- amorphous In-Ga-Zn oxide (In:Ga:Zn = 1:1:2), Ga atom (bonded to 4 O; 3.40 Å from the defect) at an O vacancy (charge +2; the missing O was bonded to 1 In and 2 Ga; nearest metals In at 2.2 Å, Ga at 3.0 Å, Ga at 3.0 Å, Zn at 3.1 Å and Ga at 3.4 Å): DFT-r2SCAN (remark: such values missed their lab check; a learned potential made the glass) C_Q(⁷¹Ga) 6.0 MHz, quadrupole asymmetry parameter η 0.62
- CH3CHNCH3 adsorbed on Al-terminated θ-CuAl2(001): detailed balance with unit sticking on optB88-vdW//rev-vdW-DF2 (remark: the same calculation in rev-vdW-DF2 missed its lab check on binding energies) log10 k_des (s⁻¹) at 200 °C -4.8, log10 k_des (s⁻¹) at 300 °C -0.8, log10 k_des (s⁻¹) at 400 °C 2.0
- Sr substituting for Pb at the head-to-tail 90° (101) domain wall in tetragonal PbTiO₃, charge 0, defect at (0, 0, 0) of the non-polar parent's cell, one defect per 89 Å² of wall: r²SCAN on r²SCAN+rVV10 geometries (remark: not checked against measurements; a lower bound) overall barrier to wall passage through the defect, lower-barrier direction 0.089 eV, highest overall energy barrier for domain-wall motion past the defect in the harder direction 0.089 eV, Eb of the pristine domain wall (same wall area) 0.047 eV
- gaseous Si(tBu)Cl, name: (tert-butyl)chlorosilicon: ωB97M-V//ωB97X-D3(BJ) (remark: not checked against measurements) AIE 8.01 eV
- amorphous In-Ga-Zn oxide (In:Ga:Zn = 2:2:1), O atom (bonded to 3 In and 1 Ga at 2.02 to 2.20 Å), defect-free, quenched sample 5: HSE06 on r²SCAN geometries (remark: such values missed their lab check; a learned potential made the glass) ¹⁷O quadrupole coupling constant (C_Q) -2.68 MHz
- gas-phase reaction ZrEt4 → ZrEt3 + Et: r²SCAN-D4//PBE0-D3(BJ) (remark: not checked against measurements) enthalpy of bond dissociation at 298 K 263.4 kJ mol⁻¹
- the gas-phase dissociative ionization e⁻ + GeMe3(StBu) → GeMe2(StBu)⁺ + CH3 + 2 e⁻: PBE0-D3(BJ)//ωB97X-D3(BJ) (remark: not checked against measurements) 0 K thermochemical limit for the reaction 9.16 eV
- elementary step CH₃C(C)NH₂* + * → CH₃C(C)NH* + H* on Rh(111): r²SCAN+rVV10//rev-vdW-DF2 (remark: not checked against measurements; the slab's lower magnetic state isn't used) reaction energy for separately adsorbed reactants and products 0.20 eV
- α-quartz SiO2 (P3221), Tc on Si's site, charge +2, spin 1/2, about C2 symmetry, nucleus: Si with 4 O at 1.60 to 1.64 Å, 4.39 Å from the atom with the most spin, mean of 2 alike: DD-PBE0 on HSE06 geometries integrated spin magnetization in the atom's Voronoi volume 0.000 electrons
- P42/mnm SnO₂ with [Ti_Sn] = 1.1×10²¹ cm⁻³ (4.17% of Sn sites), periodic array of neutral dopants, at the undoped r2SCAN lattice, no spin-orbit coupling: TASK on r²SCAN geometries (remark: not checked against measurements) rms electron–defect scattering matrix element of the dopant multiplied by supercell volume Ω, for q = 0.65 Å⁻¹ at 1.50 eV from the conduction band edge 90 eV Å³
- RuCp2 adsorbed on Ru(10-11): detailed balance with unit sticking on rev-vdW-DF2 (remark: this method missed its lab check on binding energies) log10 k_des (s⁻¹) at 200 °C 2.2, log10 k_des (s⁻¹) at 300 °C 4.6, log10 k_des (s⁻¹) at 400 °C 6.3
- rutile tin(IV) oxide, indium-vacancy pair (In_Sn–v_O), in its lowest form at each charge: DFT-r2SCAN (remark: not checked against measurements) relaxation volume for q = +1, EF at the VBM 3.9 Å^3, relaxation volume at charge +1, Fermi level at the bottom of the conduction band 12.4 Å^3, ∂E^f/∂ε_biax, (001) plane, tensile ε > 0, q = +1, EF = VBM -28 meV/%, formation energy change per unit tensile strain under [100] uniaxial stress, q = +1, EF at the valence band maximum -6 meV/%
- otherwise bare anatase TiO₂(101) slab carrying 1.7 adsorbed HBr per nm², 1.16 nm² cell: r²SCAN+rVV10 (remark: from a provisional projection) mean Br-Ti ICOHP for added bromine bonded to 1 Ti -3.60 eV, ⟨ICOBI⟩(Br–Ti), added Br, CN_Ti = 1 0.83
- gaseous [LiCl]2, name: lithium chloride dimer: ωB97M-V//ωB97X-D3(BJ) (remark: the ion is at best metastable) Li 2s character of the excess-electron orbital in the rearranged anion 85 %, residual weight of the rearranged anion's excess-electron orbital after projection onto the occupied free-atom shells 12 %, root-mean-square radius of the orbital occupied by the excess electron in the rearranged anion 2.9 angstrom
- tetragonal moly disilicide (MoSi₂) (I4/mmm), vacancy-mediated migration of lithium, on Si's site, paired with a vacancy of Si: DFT-r2SCAN (remark: not checked against measurements; may not be converged with the cell's size) solute–vacancy binding energy (positive = attractive) -0.66 eV
- ferroelectric lithium metaniobate, molybdenum in an interstitial position: DFT-HSE06 (remark: a lower state may be missing; less sure for a partly filled d or f shell; a charge may not be stable; the host's gap is unsure; the guest may have taken a host atom's site; this method missed its lab check) (+5/+4) defect level above the top of the valence band 2.77 eV, (+5/+4) defect level below the bottom of the conduction band 2.46 eV
- In-Ga-O in the amorphous phase (In:Ga at. ratio 1:1), In atom (neighbours O at 2.08, 2.10, 2.20, 2.21, 2.24 and 2.35 Å; nearest metal In at 3.15 Å; 4.95 Å from the defect) at an O vacancy (charge +1; the missing O was bonded to 3 Ga; nearest metals Ga at 1.9 Å, Ga at 2.2 Å, Ga at 2.2 Å, Ga at 3.3 Å and In at 3.3 Å): DFT-r2SCAN (remark: not checked against measurements; a learned potential made the glass; it may ionize in a larger cell; this method's Ga and In couplings were 30 to 70% too small in two measured radicals; the isotropic part lacks core polarization; this form is never the stable one in HSE06) isotropic part of the ¹¹⁵In hyperfine tensor 144 MHz, principal ¹¹⁵In hyperfine coupling constant of least magnitude 140 MHz, principal value of A(¹¹⁵In) with the second-largest magnitude 141 MHz, largest-magnitude principal value of the ¹¹⁵In hyperfine tensor 150 MHz
- 4H-carborundum, molybdenum in an interstitial position, net spin 2 μB at charge +2 and 1 μB at charge +1: DFT-r2SCAN (remark: the spin is unsure; such energies were too low in their lab check) vertical photoluminescence energy for electron capture at charge +2 1.81 eV, vertical excitation energy from the defect level to the CBM, initial charge state +1 2.36 eV, vertical emission energy for radiative capture of a hole by the defect in charge state +1 0.25 eV, vertical optical ionization energy, hole to the valence band, initial charge state +2 0.80 eV
- atomic F adsorbed on GaAs(100)-(2×2), ending in As dimers with one H each, coverage 0.78 per nm²: r²SCAN+rVV10 (remark: a self-trapped state could be lower; the gap nearly closes, so it's sensitive to the cell and method) minimum F-Ga distance between adsorbate F and surface Ga 1.85 angstrom
- alpha-aluminum(III) oxide (R3̄c), fluorine-nitrogen pair (F_O–N_O), in its lowest form at each charge: DD-r²SCAN (remark: its two charges lie on unlike sites or axes; not checked against measurements) (+1/0) defect level above the top of the valence band 3.56 eV, d(ET − EV)/dp, +1/0 level 0 meV/GPa, shift per unit pressure of the (+1/0) trap depth measured from the conduction band edge, EC − ET 50 meV/GPa
- surface-fluorinated β-Ga₂O₃(010), 11.6 F nm⁻², reaction Ga(C2H5)* + 2 F* → Ga vacancy + GaF2(C2H5)(g) at a top Ga atom (originally bonded to 3 F and 2 O), 1.37 nm² cell: r²SCAN+rVV10 (remark: not checked against measurements; the surface is metastable, as it has a lower form) desorption energy of the volatile etch product 4.52 eV
- RbCu4Se3 (P4/mmm), r2SCAN structure: PBEsol + Boltzmann transport with a constant mean free path (remark: not checked against measurements) transverse Lorentz-force magnetoresistance Δρ/ρ (mean over three axes, B × MFP = 100 T nm) 0.95 %, transverse Lorentz-force magnetoresistance Δρ/ρ (mean over three axes, B × MFP = 1000 T nm) 43 %, orbital LMR at B × MFP = 100 T nm (mean of three axes) 0.33 %, orbital LMR at B × MFP = 1000 T nm (mean of three axes) 4.8 %
- wurtzite-structure GaN with 8.33% of its cation sites occupied by Y, (0001) film at -2% biaxial strain, one quasi-random Ga44Y4N48 cell: r²SCAN+rVV10 theoretical density 6.179 g cm⁻³, effective polar-mode frequency perpendicular to the c-axis 559 cm-1, ω_eff,∥ of the polar phonons (∥ c) 523 cm-1
- α-AlF₃(011̄2) plus one AlF₃ unit, ligand transfer F* + BBr3 → Br* + BFBr2, which hands Br to the added Al atom (originally bonded to 5 F), 1.92 nm² cell: rev-vdW-DF2//r²SCAN+rVV10 (remark: not checked against measurements) reactant adsorption energy before reaction (negative means binding) -0.57 eV, E_rxn, isolated reactants to isolated products -0.28 eV, ΔE from separated reactants to adsorbed products, prior to desorption -0.83 eV, product desorption energy 0.55 eV